{"compound": "Ni5Rh4Co2", "space_group": "P-1, no. 2", "method": "DFT-r2SCAN", "remark": "doubtful: it includes the strain energy of another functional's geometry", "formation energy [eV/atom]": 0.03}